Calculations on a (110) film of Cu (about 8 Å thick, with Pd for the outermost Cu) with PBEsol yield a mean distance to the nearest neighbour of 2.521 Å, a height between the outermost atoms of 6.441 Å and a distance from a replaced site to the nearest atom of the rest of the film of 2.568 Å. With PBE, we obtain for the (100) surface of lanthanum silver oxysulfide (space group P4/nmm, no. 129) (8.2 Å slab) a mean distance to the nearest neighbour of 2.395 Å, a distance between the film's outermost nuclei of 6.121 Å and a shortest distance between two atoms of 2.245 Å. Calculations on the (100) surface of CoAgSn2 (space group Pmn2_1, no. 31) (3.9 Å slab) with PBEsol yield a mean distance to the nearest neighbour of 2.437 Å, a distance between the film's outermost nuclei of 3.042 Å and a shortest distance between two atoms of 2.369 Å. With PBE, we obtain for the (11-20) surface of CoAgAs2 (space group P-3m1, no. 164) (5.7 Å slab) a mean distance to the nearest neighbour of 2.426 Å, a distance between the film's outermost nuclei of 4.038 Å and a shortest distance between two atoms of 2.296 Å. With PBE, we obtain for the (10-10) surface of Ti2AlC MAX phase (space group P63/mmc) (13.3 Å film) a mean distance to the nearest neighbour of 2.269 Å, a distance between the film's outermost nuclei of 11.93 Å and a shortest distance between two atoms of 2.035 Å. With PBEsol, we obtain for a (001) film of Mn2Fe3 (about 13 Å thick ({310} on the underlying cubic axes), with Co for the outermost Mn) a mean distance to the nearest neighbour of 2.370 Å, a height between the outermost atoms of 12.18 Å and a distance from a replaced site to the nearest atom of the rest of the film of 2.319 Å. Calculations on the (110) surface of cubic BAs (space group F-43m) (10.1 Å film) with PBEsol yield a mean distance to the nearest neighbour of 2.037 Å, a distance between the film's outermost nuclei of 8.789 Å and a shortest distance between two atoms of 1.999 Å. With PBEsol, we obtain for the (11-20) surface of CuPt-ordered InGaSb2 (11.2 Å slab) a mean distance to the nearest neighbour of 2.683 Å, a distance between the film's outermost nuclei of 9.755 Å and a shortest distance between two atoms of 2.631 Å. With PBEsol, we obtain for the (100) surface of Hg2In (space group I4/mmm, no. 139) (3.7 Å slab) a mean distance to the nearest neighbour of 3.131 Å, a distance between the film's outermost nuclei of 2.291 Å and a shortest distance between two atoms of 3.120 Å. With PBEsol, we obtain for the (010) surface of GeSn2N4 (space group P21/m) (8.3 Å film) a mean distance to the nearest neighbour of 1.901 Å, a distance between the film's outermost nuclei of 7.285 Å and a shortest distance between two atoms of 1.743 Å. Calculations on the (11-20) surface of CaZn2Sb2 (space group P-3m1, no. 164) (6.6 Å slab) with LDA yield a mean distance to the nearest neighbour of 2.712 Å, a distance between the film's outermost nuclei of 4.796 Å and a shortest distance between two atoms of 2.606 Å. With PBEsol, we obtain for the (110) surface of HgTe (space group F-43m) (6.9 Å film) a mean distance to the nearest neighbour of 2.773 Å, a distance between the film's outermost nuclei of 4.980 Å and a shortest distance between two atoms of 2.764 Å.